Computed values

[revTPSS] lithium nickel phosphide (LiNiP) [No. 129] (remark: doubtful: the cell isn't fully relaxed): ΔE_f = -0.60 eV atom⁻¹
[N12] half-Heusler ZrRuTe, +0.8% uniaxial strain along [111]: atomic volume = 20.1 Å^3/atom